At the r²SCAN+rVV10 level, orthorhombic selenium dioxide (SeO<sub>2</sub>) (space group Ama2, #40) shows a magnetization M of 0.00 μB per atom.
According to HSE06 hybrid DFT, tetragonal thorium nitride chloride (ThNCl) (space group P4/nmm, #129) has a magnetization M of 0.00 μB per atom.
According to r²SCAN+rVV10, monoclinic Sn<sub>2</sub>MgBr<sub>4</sub>Cl<sub>2</sub> (space group C2/m, #12) has a magnetization M of 0.00 μB per atom.
At the r²SCAN+rVV10 level, orthorhombic Lu<sub>3</sub>BC<sub>3</sub> (space group Cmcm, #63) shows a magnetization M of 0.00 μB per atom.
According to r2SCAN meta-GGA, cubic BePtSr (space group P2<sub>1</sub>3, #198) has a magnetization M of 0.00 μB per atom.
At the optB86b-vdW level, LaPtP (space group P63/mmc) shows a magnetization M of 0.00 μB per atom.
At the r²SCAN+rVV10 level, tetragonal Bi<sub>2</sub>ZnSr (space group I4/mmm, #139) shows a magnetization M of 0.00 μB per atom.
According to r2SCAN meta-GGA, monoclinic NiSbAs (space group Cc, #9) has a magnetization M of 0.00 μB per atom.
According to r2SCAN meta-GGA, monoclinic CeBaRb<sub>2</sub>O<sub>4</sub> (space group C2/m, #12) has a magnetization M of 0.00 μB per atom.
At the r²SCAN+rVV10 level, CeCl2F6 (space group C2, no. 5) shows a magnetization M of 0.00 μB per atom.
According to r2SCAN meta-GGA, hexagonal CdZr<sub>2</sub>C (space group P6<sub>3</sub>/mmc, #194) has a magnetization M of 0.00 μB per atom.
According to r²SCAN+rVV10, hexagonal ScGe<sub>2</sub>Cl<sub>6</sub>F (space group P-6m2, #187) has a magnetization M of 0.00 μB per atom.
According to r2SCAN meta-GGA, Li2TaP2 (space group P-3m1) has a magnetization M of 0.00 μB per atom.
According to r²SCAN+rVV10, orthorhombic K<sub>3</sub>PO<sub>2</sub>S<sub>2</sub> (space group Cmc2<sub>1</sub>, #36) has a magnetization M of 0.00 μB per atom.
According to HSE06 hybrid DFT, orthorhombic PbLi<sub>2</sub>O<sub>2</sub> (space group Fdd2, #43) has a magnetization M of 0.00 μB per atom.
At the r2SCAN meta-GGA level, orthorhombic ZnBaSbP (space group Imm2, #44) shows a magnetization M of 0.00 μB per atom.
According to r²SCAN+rVV10, LuBi2O4Cl (space group P4/mmm) has a magnetization M of 0.00 μB per atom.
At the r2SCAN meta-GGA level, monoclinic Ni<sub>3</sub>Si<sub>7</sub>P<sub>10</sub> (space group C2, #5) shows a magnetization M of 0.00 μB per atom.
At the r2SCAN meta-GGA level, rhombohedral PtIrRa<sub>4</sub> (space group R-3m, #166) shows a magnetization M of 0.00 μB per atom.
At the r2SCAN meta-GGA level, hexagonal Ti<sub>2</sub>CS (space group P6<sub>3</sub>/mmc, #194) shows a magnetization M of 0.00 μB per atom.
At the HSE06+D3 level, rhombohedral MgLu<sub>2</sub>Se<sub>4</sub> (space group R-3m, #166) shows a magnetization M of 0.00 μB per atom.
At the r2SCAN meta-GGA level, rhombohedral GaInBi<sub>2</sub>O<sub>6</sub> (space group R3, #146) shows a magnetization M of 0.00 μB per atom.
At the r2SCAN meta-GGA level, NaAlS2 (space group R-3m) shows a magnetization M of 0.00 μB per atom.
At the r2SCAN meta-GGA level, monoclinic BeKBO<sub>3</sub> (space group C2/m, #12) shows a magnetization M of 0.00 μB per atom.